DFT results

Within PBEsol, a neutral Cu vacancy in Cu2NiPt [I4/mmm] (simulation box of 32 atoms) (remark: doubtful) is found to have a M_tot per cell of 2.4 Bohr magnetons.
Within mBEEF, Sn substituting for Sb in Rb3Na2AuSb2 [R-3m] (1 in 8) is found to have a M_tot per cell of 1 Bohr magnetons and a maximum local spin moment of 0.248 Bohr magnetons.
Within rVV10, a substitutional Fe impurity at the Mo site in alpha-MoO3 [Pnma] (12.5% Fe-doped) is found to have a M_tot per cell of 2 Bohr magnetons and a maximum local spin moment of 1.152 Bohr magnetons.
A substitutional Sn impurity at the P site (4-fold site) in AuKRbP [Amm2] (1 of 8 replaced) was studied in vdW-DF2, where its M_tot per cell equals 0.948 Bohr magnetons and its maximum local spin moment equals 0.306 Bohr magnetons.